First-principles data

* orthorhombic ordered Ta$_{0.5}$Nb$_{0.5}$ (Cmme): r2SCAN density 12.60 g/cm³, mean distance to the nearest neighbour 2.857 Å, lattice constant a 3.307 Å, lattice constant b 4.671 Å, lattice constant c 9.343 Å, mean distance from the Nb site to its 14 nearest neighbours 3.054 Å
* La3Pb2Ga (P-3m1): PBEsol density 8.464 g/cm³, mean distance to the nearest neighbour 3.349 Å, lattice constant a 5.485 Å, lattice constant c 6.783 Å, mean distance from the Pb site to its 14 nearest neighbours 3.599 Å
* rhombohedral BaIn$_2$P$_2$ (R$\bar{3}$m): r2SCAN density 5.059 g/cm³, mean distance to the nearest neighbour 2.772 Å, lattice constant a 4.204 Å, lattice constant c 27.59 Å, mean distance from the Ba site to its 6 nearest neighbours 3.221 Å
* NaLiIn2Te4 (I-4): HSE06 density 4.438 g/cm³, mean distance to the nearest neighbour 2.833 Å, lattice constant a 6.794 Å, lattice constant c 12.48 Å, mean distance from the In site to its 4 nearest neighbours 2.803 Å